{"compound": "cubic Li₃CrS₂", "space_group": "F4̄3m", "method": "r2SCAN", "theoretical smallest direct gap [eV]": 1.27}
{"compound": "stannite-type Cu₂CdSiTe₄", "method": "HSE06", "theoretical smallest direct gap [eV]": 1.29}
{"compound": "rhombohedral PbS", "space_group": "R3m", "method": "PBE", "theoretical smallest direct gap [eV]": 1.52, "experiment": "PbS (rocksalt, Fm-3m): smallest direct gap 0.41 eV (300 K, direct)"}
{"compound": "cubic ZrCoBi", "space_group": "F4̄3m", "method": "HSE06", "theoretical smallest direct gap [eV]": 2.31}
{"compound": "tetragonal Cs₂SrI₂Cl₂", "space_group": "I4/mmm", "method": "HSE06", "theoretical smallest direct gap [eV]": 5.26}
{"compound": "cubic FeF₃", "space_group": "P4₃32", "method": "r2SCAN+U", "theoretical smallest direct gap [eV]": 3.64}
{"compound": "monoclinic Li₂MnF₄", "space_group": "C2/m", "method": "r2SCAN+U", "theoretical smallest direct gap [eV]": 4.64}
{"compound": "tetragonal CsBF₄", "space_group": "I4₁/amd", "method": "HSE06", "theoretical smallest direct gap [eV]": 10.20}
{"compound": "MgInGaTe4", "space_group": "I-4", "method": "HSE06", "theoretical smallest direct gap [eV]": 2.27}
{"compound": "orthorhombic Ti₂N₂BrCl", "space_group": "Pmm2", "method": "HSE06", "theoretical smallest direct gap [eV]": 1.60}
{"compound": "orthorhombic BaCdSb₂", "space_group": "Imm2", "method": "HSE06", "theoretical smallest direct gap [eV]": 0.49}
{"compound": "monoclinic Mg₂BN₂Br", "space_group": "C2/m", "method": "HSE06", "theoretical smallest direct gap [eV]": 4.67}
{"compound": "La2CuCoO6", "space_group": "R-3", "method": "r2SCAN", "theoretical smallest direct gap [eV]": 0.57}
{"compound": "cubic MgTe", "space_group": "Pm3̄n", "method": "PBE", "theoretical smallest direct gap [eV]": 2.14, "experiment": "MgTe (zincblende, F-43m): band gap 3.4 eV (direct, low temperature)"}
{"compound": "monoclinic Cs₃RbNi₄O₈", "space_group": "Cm", "method": "r2SCAN", "theoretical smallest direct gap [eV]": 0.82}
{"compound": "monoclinic Na₂Mn(SO₄)F₂", "space_group": "C2/c", "method": "r2SCAN", "theoretical smallest direct gap [eV]": 3.50}